Ru migration by the vacancy mechanism in TaC (space group Fm-3m) (on C's site, paired with a vacancy of C) was studied in r2SCAN meta-GGA, where its Bader charge of Ru (at the transition state) equals -1.11 e, its magnetic moment of Ru (at the transition state) equals 0.0 μB, its relaxation volume (at the transition state) equals 16.8 Å³, its shortest Ru-C distance (at the transition state) equals 2.03 Å and its shortest Ru-Ta distance (at the transition state) equals 2.39 Å. an extra Ru atom in amorphous HfO2 (charge +2, mean over cells) was studied in r2SCAN meta-GGA (remark: a learned potential made the glass; a saddle is unconfirmed), where its Bader charge of Ru (at the transition state of migration) equals 0.95 e, its net spin moment (at the transition state of migration) equals 0 μB, its distance from Ru to its nearest atom (at the transition state of migration) equals 1.92 Å and its strain energy of the glass (at the transition state of migration) equals 4.66 eV. Ru at an Ta site in a-Ta36Si14N50 (mean over sites) was studied in r2SCAN meta-GGA (remark: a learned potential made the glass), where its Bader charge of Ru equals 0.52 e, its Bader volume of Ru equals 13.7 Å³, its magnetic moment of Ru equals 0.0 μB and its distance from Ru to its nearest atom equals 2.09 Å. Within r2SCAN+rVV10, one Ru atom on a substrate-free 1H-MoS2 single layer with an isolated S vacancy in the upper atomic plane of S (where it lands from above) is found to have a Bader charge of Ru of 0.12 e, a Hirshfeld moment of Ru of 1.87 μB, a net spin moment of 2 μB and a shortest Ru-Mo distance of 2.62 Å. Within r2SCAN on r2SCAN+rVV10 geometries, a surface Ru atom (bonded to H and 9 Ru; 1.2 Å below the adsorbate-free surface's top heavy atom) beside intact adsorbed SiHMe3 on Ru(0001), with a quarter layer of O in hcp hollows (2×2) (coverage 0.99 per nm²) (remark: at best metastable, as a reacted form is lower) is found to have a Bader charge of Ru (ground state) of 0.03 e and a Bader charge of Ru (with the core hole, counting its charge) of -0.27 e. Within r2SCAN on r2SCAN+rVV10 geometries, a surface Ru atom (bonded to 6 Al and 4 Ru, and to 2 C of the adsorbate; 0.2 Å above the adsorbate-free surface's top heavy atom; one of 2 alike) beside intact adsorbed Cr(CO)6 on clean RuAl(110) surface (coverage 1.00 per nm²) (remark: at best metastable, as a reacted form is lower) is found to have a Bader charge of Ru (ground state) of -1.04 e and a Bader charge of Ru (with the core hole, counting its charge) of -1.01 e. Within r2SCAN meta-GGA, Ru on Ir's site at the coherent twin boundary on (111) in Ir (space group Fm-3m) is found to have a Bader charge of Ru (on the site nearest the fault plane) of 0.36 e, a distance from Ru to its nearest atom (on the site nearest the fault plane) of 2.71 Å, a Bader charge of Ru (far from the fault) of 0.38 e, a distance from Ru to its nearest atom (far from the fault) of 2.707 Å and a relaxation volume (far from the fault) of -0.7 Å³. Ru on Ti's site in Ti2AlN (space group P63/mmc) was studied in r2SCAN meta-GGA, where its Bader charge of Ru equals -1.39 e, its magnetic moment of Ru equals 0.0 μB, its relaxation volume equals -3.2 Å³, its shortest Ru-N distance equals 2.22 Å and its shortest Ru-Al distance equals 2.64 Å. Ru solute atom at an Ta lattice site, coherent TB on (112), in Ta (space group Im-3m, no. 229) (after sliding sideways from the ideal structure) was studied in r2SCAN meta-GGA, where its Bader charge of Ru (on the site nearest the fault plane) equals -1.39 e, its distance from Ru to its nearest atom (on the site nearest the fault plane) equals 2.728 Å, its Bader charge of Ru (far from the fault) equals -1.45 e, its distance from Ru to its nearest atom (far from the fault) equals 2.792 Å and its relaxation volume (far from the fault) equals -5.5 Å³. an added Ru atom in a-TaN (relaxed from the largest voids, mean over sites) was studied in r2SCAN meta-GGA (remark: a learned potential made the glass), where its Bader charge of Ru (at the easiest hop's saddle) equals -0.22 e, its Bader volume of Ru (at the easiest hop's saddle) equals 17.6 Å³, its magnetic moment of Ru (at the easiest hop's saddle) equals 0.1 μB and its distance from Ru to its nearest atom (at the easiest hop's saddle) equals 2.08 Å. Within r2SCAN meta-GGA, an added Ru atom in a-Ga2O3 (charge +3, mean over cells) (remark: a learned potential made the glass) is found to have a Bader charge of Ru (at the start of migration) of 1.50 e, a net spin moment (at the start of migration) of 1 μB, a distance from Ru to its nearest atom (at the start of migration) of 1.96 Å and a strain energy of the glass (at the start of migration) of 5.22 eV. Within r2SCAN on r2SCAN+rVV10 geometries, a Ru atom (in C5H5Ru; bonded to 5 C, and to 3 Rh of the surface) of the adsorbed product of the step RuCp2 → Ru(C5H5)* + C5H5* on pristine Rh(111) (coverage 1.01 per nm²) (remark: the product may have lower forms) is found to have a Bader charge of Ru (ground state) of 0.37 e, a Bader charge of Ru (with the core hole, counting its charge) of 0.06 e and an adsorbate's gain of Bader electrons with the core hole (which overstates the charge transfer) of 1.17. Within r2SCAN meta-GGA, an extra Ru atom in amorphous In2O3 (charge -1, mean over cells' lowest sites) (remark: a learned potential made the glass; charge or spin leaves the guest in some cells) is found to have a Bader charge of Ru of 0.62 e and a net spin moment of 1 μB. Within r2SCAN meta-GGA, Ru migration by the vacancy mechanism in TaSi2 (space group P6222) (on Ta's site, paired with a vacancy of Ta) is found to have a Bader charge of Ru (at the transition state) of -0.64 e, a magnetic moment of Ru (at the transition state) of 0.0 μB, a relaxation volume (at the transition state) of -1.3 Å³, a shortest Ru-Si distance (at the transition state) of 2.52 Å and a shortest Ru-Ta distance (at the transition state) of 3.20 Å. one Ru atom on free-standing pristine monolayer 1H-TaS2 (at its deepest site) was studied in rev-vdW-DF2, where its Bader charge of Ru equals 0.00 e, its Hirshfeld moment of Ru equals 0.00 μB and its net spin moment equals 0 μB. Ru migration by the interstitial mechanism in WN (space group Pm-3m) was studied in r2SCAN meta-GGA, where its Bader charge of Ru (at the transition state) equals 0.54 e, its magnetic moment of Ru (at the transition state) equals 0.0 μB, its relaxation volume (at the transition state) equals 12.3 Å³, its shortest Ru-N distance (at the transition state) equals 2.08 Å and its shortest Ru-W distance (at the transition state) equals 2.69 Å. an extra Ru atom in amorphous Si3N4 (charge 0, mean over cells) was studied in r2SCAN meta-GGA (remark: a learned potential made the glass; the guest binds to a flaw of the glass in some cells), where its Bader charge of Ru (at the start of migration) equals 0.09 e, its net spin moment (at the start of migration) equals 1.5 μB, its distance from Ru to its nearest atom (at the start of migration) equals 2.09 Å and its strain energy of the glass (at the start of migration) equals 3.46 eV. Within r2SCAN meta-GGA, interstitial ruthenium (Ru_i) in MoSi2 (space group I4/mmm, no. 139) is found to have a Bader charge of Ru of -2.65 e, a magnetic moment of Ru of 0.0 μB, a relaxation volume of 26.9 Å³, a shortest Ru-Si distance of 2.15 Å and a shortest Ru-Mo distance of 2.66 Å. Within r2SCAN meta-GGA, an extra Ru atom in organosilicate glass (SiCOH) with one methyl group to each Si (charge +2, mean over cells' lowest sites) (remark: the glass is a bond-switching model) is found to have a Bader charge of Ru of 1.16 e and a net spin moment of 1.3 μB. Within r2SCAN meta-GGA, Ru substituting for Cu at the unstable stacking fault for 1/2[1-10] slip on (110) in Cu (space group Fm-3m, no. 225) is found to have a Bader charge of Ru (on the site nearest the fault plane) of -0.20 e, a distance from Ru to its nearest atom (on the site nearest the fault plane) of 2.391 Å, a Bader charge of Ru (far from the fault) of -0.24 e, a distance from Ru to its nearest atom (far from the fault) of 2.555 Å and a relaxation volume (far from the fault) of 3.0 Å³. Within r2SCAN on r2SCAN+rVV10 geometries, a Ru atom (in C5H5Ru; bonded to 5 C, and to 3 O of the surface) of the adsorbed product of the step O-H* + RuCp2 → O-Ru(C5H5)* + CpH on hydroxylated α-Al2O3(0001) termination with 15.3 μ-OH/nm² (coverage 0.73 per nm²) (remark: the product may have lower forms) is found to have a Bader charge of Ru (ground state) of 0.90 e, a Bader charge of Ru (with the core hole, counting its charge) of 0.73 e and an adsorbate's gain of Bader electrons with the core hole (which overstates the charge transfer) of 0.38. Within r2SCAN meta-GGA, an added Ru atom in a-WSi2 (relaxed from the largest voids, mean over sites) (remark: a learned potential made the glass) is found to have a Bader charge of Ru (at rest) of -0.86 e, a Bader volume of Ru (at rest) of 16.8 Å³, a magnetic moment of Ru (at rest) of 0.0 μB and a distance from Ru to its nearest atom (at rest) of 2.37 Å. Within r2SCAN meta-GGA, Ru at an W site in a-W2C (mean over sites) (remark: a learned potential made the glass) is found to have a Bader charge of Ru of -0.10 e, a Bader volume of Ru of 14.8 Å³, a magnetic moment of Ru of 0.0 μB and a distance from Ru to its nearest atom of 2.13 Å. lone ruthenium atom on a free-standing one-layer 1H-WS2 membrane with one vacant S column (two S atoms missing) (where it lands) was studied in r2SCAN+rVV10, where its Bader charge of Ru equals 0.07 e, its Hirshfeld moment of Ru equals 1.82 μB, its net spin moment equals 2 μB and its shortest Ru-W distance equals 2.60 Å.